* K2Li4UO6 (P-3m1): PBEsol (remark: doubtful) me* 4.75 m_e
* Li2Ga2S3Te (C2): LDA me* 0.32 m_e
* C6H6In2F2O4 (P-1), at p = 1 GPa: r²SCAN+D3(BJ) me* 0.93 m_e
* Pb2Se3 (C2/c): PBEsol (remark: doubtful: the gap is so narrow that the bands may be inverted) me* 0.19 m_e
* YGaN2 (P3m1), at p = 3 GPa: mBJ me* 0.24 m_e
* ZnO (P3m1), uniaxial strain ∥ [11-20]: -2.4%: LDA me* 0.15 m_e; vs measured: unstrained ZnO (wurtzite, P63mc): electron mass = 0.28 m_e (isotropic)
* KBa2O6I (R-3), uniaxial strain ∥ [11-20]: -0.8%: PBEsol me* 0.62 m_e
* NaAlS2 (R3m): LDA me* 0.44 m_e
* Cs2AuH5 (I4mm), -1% biaxial strain in the (001) plane: HSE03 me* 0.75 m_e
* CsRb3S2 (P-4m2): PBEsol me* 0.34 m_e
* CaSn2ZnO4 (Imm2): vdW-DF-cx (remark: doubtful: it relaxed to a cell whose proportions differ from the given one's by over 8%) me* 0.22 m_e
* In5AlP6 (Pm), (010) in-plane biaxial strain of +0.75%: HSE06 me* 0.11 m_e
* Na2MgI4 (Cmmm): r2SCAN (remark: doubtful) me* 0.35 m_e
* Si2H8NO2P (P21/c): r²SCAN+D3(BJ)-ATM me* 1.31 m_e
* Bi2TeO6 (Aea2), +1.5% equibiaxial strain in (001), other strain components zero: PBEsol me* 0.46 m_e
* Sr2NF (Fd-3m): r²SCAN+D3(BJ) me* 0.39 m_e
* Mg2Cd2HgTe5 (Cm), +1% biaxial strain in the (001) plane: LDA me* 0.08 m_e
* thortveitite-type Sc2Si2O7, at p = 10 GPa: HLE17 me* 2.76 m_e
* Cs2PtBi2 (Cmcm): PBEsol me* 0.18 m_e
* ordered CdS0.5Se0.25Te0.25 (P3m1): r2SCAN me* 0.11 m_e
* Mg2CdS2Te (Cmc2_1), (001) in-plane biaxial strain of +4.5%: PBEsol me* 0.19 m_e
* Mg2In2Se3Te2 (P-3m1), constrained to the Mg2In2S3Te2 lattice: rev-vdW-DF2 me* 0.24 m_e
* CuAs2O6 (P-1): WC (remark: doubtful) me* 4.64 m_e
* chalcopyrite CuAlSe2 (I-42d), [001] axis strained by +1%, remaining dimensions unchanged: r2SCAN me* 0.15 m_e
* LiAlO2 (P6_3/mmc): PBEsol+D3 me* 0.47 m_e
* CaZrSi2O7 (C2): PBEsol (remark: doubtful) me* 2.27 m_e
* C12H12N2Te2 (P-1): rVV10 me* 0.99 m_e
* Ga2F3 (C2/m), at p = 4 GPa: GLLB-SC me* 0.64 m_e
* YSbO4 (I4_1/amd): HSE06 me* 0.43 m_e
* CsLiTeBr4Cl2 (C2), at p = 4 GPa: PBEsol me* 0.82 m_e
* Rb4CuAu3O8 (Cm): r2SCAN me* 2.61 m_e
* C14H8Se2 (Pbca): LDA (remark: doubtful) me* 3.38 m_e